Crystal	Case	Functional	Remark	Barrier for a neighbouring Ta atom to hop in [eV]
Ta monovacancy in a-Ta50C25N25	mean across local environments, one per site	DFT (r2SCAN)	not checked against measurements; a learned potential made the glass; sites were chosen for an easy hop of the host's atom	1.35
a vacancy of Ta in amorphous Ta39Al14N47	mean over sites	PBEsol on r2SCAN geometries	not checked against measurements; a learned potential made the glass; sites were chosen for an easy hop of the host's atom	1.51
Ta monovacancy in a-Cu50Ta50	mean across local environments, one per site	DFT (r2SCAN)	not checked against measurements; a learned potential made the glass; only 2 sites gave a value; sites were chosen for an easy hop of the host's atom	0.42
Ta monovacancy in a-Ir45Ta55	mean across local environments, one per site	RPBE on r2SCAN geometries	not checked against measurements; a learned potential made the glass; only 2 sites gave a value; sites were chosen for an easy hop of the host's atom	0.51